Simulation summary

crystal; space group; system; functional; remark; lattice thermal conductivity κL at 300 K with the defect modeled as a massless force-constant perturbation [W m⁻¹ K⁻¹]
C (carbon); Fd-3m, cubic; interstitial Al atom, N_defect = 1e20 cm^-3, charge state -1, free-carrier scattering omitted; r²SCAN + T-matrix and Boltzmann transport; this method missed its lab check on dopants that give free carriers; 587